DFT results

We ran r2SCAN+rVV10 on an N atom (in NH2; bonded to 2 H, and to 2 Ru of the surface) of reacted NH (turned into NH2 (with H from the slab, on Ru)) on Ru(0001), with a full layer of H in fcc hollows (coverage 0.99 per nm²) (remark: other products may be lower) and found that its shortest bond length N-H is 1.01 Å, its longest bond length N-H is 1.02 Å, its bond length N-Ru (to the surface) is 2.09 Å and its height above the adsorbate-free surface's top heavy atom is 1.7 Å.